{"formula": "Co5NiGe3", "sg": "P63/mcm", "case": "at 2 GPa", "xc": "MS-B86bl", "remark": "doubtful: the run may have ended in a false, metastable or unconverged electronic or spin state", "electronic density of states near the Fermi level (within about 0.4 eV) [states/eV per atom]": 0.765, "spin polarization near E_F [%]": -6.90, "largest local magnetic moment (spin contribution) [μ_B]": 1.144}
{"formula": "orthorhombic MoF6", "case": "+1.5% uniaxial strain along [001]", "xc": "r2SCAN+D3(BJ)", "average distance from each atom to its closest neighbor [angstrom]": 1.836, "d_min(Mo–first shell) [angstrom]": 1.834, "maximum first-shell Mo–neighbour separation r_max [angstrom]": 1.840}
{"formula": "NiRuPtSi3", "sg": "Pm", "xc": "hybrid DFT (HSE06)", "electronic density of states near the Fermi level (within about 0.4 eV) [states/eV per atom]": 0.155}
{"formula": "double perovskite Ba2YSbO6", "sg": "Fm-3m", "case": "+2.25% shear strain between [110] and [001]", "xc": "DFT (PBEsol)", "m_e* [m_e]": 0.41}
{"formula": "Co5Pt2Fe3", "sg": "P4/mmm", "xc": "DFT (PBEsol)", "mean atomic volume [A^3/atom]": 11.7}
{"formula": "Co5V4Mg", "sg": "P4/mmm", "xc": "SevenNet-0 (machine-learned potential)", "elastic stiffness constant C44 [GPa]": 52.72, "Poisson's ratio (Voigt–Reuss–Hill average)": 0.413}
{"formula": "CdMg3N2O", "sg": "P4/mmm", "xc": "DFT (r2SCAN)", "elastic stiffness constant C44 [GPa]": 39.47, "Poisson's ratio (Voigt–Reuss–Hill average)": 0.283, "polycrystalline P-wave velocity [km s⁻¹]": 6.704, "polycrystalline transverse sound velocity [km s⁻¹]": 3.688, "Debye temperature Θ_D from the average sound velocity [K]": 537.3}
{"formula": "AlZn2Hf5", "sg": "I4/mmm", "xc": "r2SCAN+SOC", "electronic density of states near the Fermi level (within about 0.2 eV) [states/eV per atom]": 0.852}
{"formula": "Pb5Se4Te", "sg": "R3m", "xc": "GW (G0W0 from r2SCAN)", "theoretical smallest direct gap [eV]": 2.038}
{"formula": "Pd6Pt2Fe", "sg": "C2/m", "xc": "MACE-MPA-0 (machine-learned potential)", "B_0 [GPa]": 185}
{"formula": "Sn2YNaO6", "sg": "P4/mmm", "xc": "SevenNet-l3i5+D3(BJ) (machine-learned potential)", "E_f [eV/atom]": -2.09}
{"formula": "Ni2PdPt2Fe2", "sg": "C2/m", "xc": "PBEsol+DMFT", "maximum long-time d-shell magnetic moment in the paramagnetic phase [μ_B]": 2.563, "maximum instantaneous local moment of a d shell [μ_B]": 2.798}
{"formula": "W2Sn3S3Se7", "sg": "P3m1", "xc": "r2SCAN+rVV10", "electronic density of states near the Fermi level (within about 0.4 eV) [states/eV per atom]": 0.257}
{"formula": "Ni4CoPd2", "sg": "Imm2", "xc": "hybrid DFT (HSE06)", "remark": "doubtful: it includes the strain energy of another functional's geometry", "E_f [eV/atom]": -0.15}
{"formula": "Hf2Ir2Co2InGa", "sg": "P-4m2", "xc": "r2SCAN+rVV10", "electronic density of states near the Fermi level (within about 0.2 eV) [states/eV per atom]": 0.588}
{"formula": "SrBi2TiO6", "sg": "R3", "case": "at 3 GPa", "xc": "TPSS", "orientationally averaged effective hole mass (harmonic average) [m_e]": 2.671}
{"formula": "chalcopyrite AlCuTe2", "xc": "hybrid DFT (HSE06)", "theoretical smallest direct gap [eV]": 2.196, "orientationally averaged effective hole mass (harmonic average) [m_e]": 0.334, "lab value": "band gap 2.06 eV"}
{"formula": "GaB3N2P2", "case": "2D sheet, +1% uniaxial strain in its plane, at right angles to a shortest lattice vector", "xc": "hybrid DFT (HSE06)", "theoretical band gap E_g [eV]": 2.56}
{"formula": "CuPt3Co3", "sg": "Cm", "xc": "PBEsol+DMFT", "maximum long-time d-shell magnetic moment in the paramagnetic phase [μ_B]": 1.366, "maximum instantaneous local moment of a d shell [μ_B]": 1.801, "effective mass enhancement": 3.019}
{"formula": "AlCoRhMn", "sg": "F-43m", "xc": "DFT (PBEsol)", "Debye temperature Θ_D from the average sound velocity [K]": 514.0}
{"formula": "Co2PtCuO4", "sg": "P2/m", "xc": "DFT (r2SCAN)", "remark": "doubtful: two programs disagree under PBEsol", "extinction coefficient κ (λ = 589 nm)": 2.001, "extinction coefficient κ (λ = 193 nm)": 1.541}
{"formula": "NiLiO2", "sg": "C2/c", "xc": "AM05", "net spin moment [μB/atom]": 0.25}
{"formula": "P2O2Te", "sg": "I4/mmm", "xc": "hybrid DFT (HSE06)", "electronic density of states near the Fermi level (within about 0.2 eV) [states/eV per atom]": 0.169}
{"formula": "CoTa", "sg": "P4/nmm", "xc": "DFT (r2SCAN)", "mean atomic volume [A^3/atom]": 14.1}